Computed values

compound, symmetry, functional, G0W0 quasiparticle lifetime of electrons 2 eV above the Fermi level [fs], G0W0 electron inelastic mean free path at 2 eV [nm], G0W0 electron inelastic mean free path at 5 eV [nm], G0W0 quasiparticle lifetime of holes 2 eV below the Fermi level [fs], hot-hole inelastic mean free path λ_h at 2 eV from one-shot GW [nm]
GaGe2Na6, R-3m, G₀W₀@r2SCAN, 3.5, 1.7, 0.8, 2.8, 1.0